Simulation summary

formula; space group; case; method; remark; result; experiment
Sn3Ge2C; I-4m2, no. 119; -; DFT-LDA; -; volume 23.5 A^3/atom; -
Mo4VRu intermetallic; P4/mmm, no. 123; on the lattice of Nb4VRu; optPBE-vdW; -; density of states within about 0.2 eV of the Fermi energy 1.072 states/eV per atom; -
scandium yttrium gallium nitride ScY2Ga2N5; R3m, no. 160; -; r²SCAN; without LO-TO splitting; top zone-centre optical mode 696 cm^-1; -
yttrium lutetium aluminum sulfide Y2LuAlS6; R3, no. 146; -; r²SCAN; -; calculated VBM–CBM gap 2.60 eV; -
Pt5Cd intermetallic; P4/mmm, no. 123; -; PET-OMat-S (machine-learned potential); -; E_f -0.10 eV atom⁻¹; -
RuCu; Pmma; -; GGA-PBEsol; -; lowest Γ-point phonon frequency excluding acoustic modes (imaginary reported as negative) 124.5 cm^-1; -
lanthanum palladium germanide LaPdGe; I41md, no. 109; -; r²SCAN+rVV10; -; E_f -1.01 eV atom⁻¹; -
YHfN; P-6m2; -; rMS-RPBEl; -; E_f -0.95 eV atom⁻¹; -
Ti4TaRu3Al2 intermetallic; P4mm, no. 99; -; r²SCAN; -; E_f -0.53 eV atom⁻¹; -
ordered In0.5Ga0.5S0.75Se0.25; P3m1, no. 156; at 3 GPa; r²SCAN+D3(BJ); without LO-TO splitting; top zone-centre optical mode 348 cm^-1; -
ordered Sn0.125Si0.875; Amm2, no. 38; -; r²SCAN; -; "volumetric mass density 3.005 g/cc; average nearest-neighbor distance 2.383 Å; unit-cell edge length a 3.942 Å; unit-cell parameter b 7.901 Å; cell length c 11.19 Å; average distance from the Sn site to its 4 nearest neighbors 2.522 Å"; -
Al5BN6; P31m, no. 157; +3% uniaxial strain along [0001], other dimensions held; DD-RSH-CAM; -; calculated VBM–CBM gap 6.48 eV; -
zinc gallium oxide spinel; -; -1.5% uniaxial strain along [111], other dimensions held; LC-ωPBE; -; calculated VBM–CBM gap 9.99 eV; -
magnesium lead sulfide Mg3Pb4S7; R-3m, no. 166; +1.5% uniaxial strain along [0001]; HSE; -; calculated Eg^dir 1.482 eV; -
Si (elemental silicon); C2/m, no. 12; -; HISS; -; calculated VBM–CBM gap 1.03 eV; Si (cubic, Fd-3m): band gap = 1.12 eV (298 K)
BaBi intermetallic; P-6m2, no. 187; -; DFT-LDA; without LO-TO splitting; top zone-centre optical mode 105 cm^-1; -
B2PSb; R3m, no. 160; at 8 GPa; HSE; -; calculated VBM–CBM gap 0.84 eV; -
CuAgCdGeTe4; I-4; -; GGA-PBEsol; -; "S-wave velocity of the polycrystalline material 1.692 km s⁻¹; Debye temperature from elastic constants 183.1 K"; -
ThOsH6; R-3m; +3% biaxial strain in the (10-10) plane; HSE; -; calculated VBM–CBM gap 3.08 eV; -
AuTaO3; R-3c; -; SevenNet-l3i5+D3(BJ) (machine-learned potential); -; lowest Γ-point phonon frequency excluding acoustic modes (imaginary reported as negative) -29.92 cm^-1; -
ordered InSbTe1.5S0.5Se; Pm, no. 6; -; rVV10; -; volume 33.3 A^3/atom; -
Ir2Au5 intermetallic; C2/m, no. 12; -; GGA-PBEsol; without LO-TO splitting; top zone-centre optical mode 167 cm^-1; -
Ta2O5 (ditantalum pentoxide); Cmmm, no. 65; -1% biaxial strain in the (001) plane; DFT-LDA; -; "strain energy 5.468 meV/atom; mean in-plane stress σ∥ (positive = tensile) -6.660 GPa"; -
CsRb2Na3Bi2; R-3m; -; MACE-MPA-0 (machine-learned potential); without LO-TO splitting; top zone-centre optical mode 235 cm^-1; -
IrAgCuAl; F-43m; -; SOGGA11; -; E_f -0.21 eV atom⁻¹; -
hafnium niobium nitride HfNb2N; P4/nmm, no. 129; -; HSE; without LO-TO splitting; top zone-centre optical mode 564 cm^-1; -
calcium indium nitride Ca3InN; Pm-3m, no. 221; -; rev-vdW-DF2; -; volume 23.6 A^3/atom; -
K2ZrBr5I; I4mm, no. 107; -; GGA-PBEsol; without LO-TO splitting; top zone-centre optical mode 232 cm^-1; -
Ga5B3P8; R3m, no. 160; -; GGA-PBEsol; -; "harmonic mean of the directional hole effective masses 0.248 m0; GH 68.21 GPa; E_Hill 167.6 GPa; elastic stiffness coefficient c11 188.6 GPa; elastic stiffness coefficient c12 53.38 GPa"; -
TaIr5Al4; P4/mmm; -; BEEF-vdW; -; density of states within about 0.2 eV of the Fermi energy 0.204 states/eV per atom; -
MgSiSb2; I-42d; -; GGA-PBEsol; without LO-TO splitting; top zone-centre optical mode 337 cm^-1; -
HfAuSn intermetallic; F-43m, no. 216; -; vdW-DF3-opt1; -; lowest Γ-point phonon frequency excluding acoustic modes (imaginary reported as negative) 122.9 cm^-1; -